PBEsol on r2SCAN+rVV10 geometries predicts that a freestanding (101)-oriented HfO₂ thin film 8 cation layers thick, cut from the ferroelectric orthorhombic Pca2_1 phase (polar axis c, with 1 × (OH⁻ added on the positive face and H⁺ added on the negative face) per 36 Å² cell) (remark: not checked against measurements; sensitive to the arrangement of H) has a vacuum level of the positively polarized surface relative to the negatively polarized surface of 0.17 eV.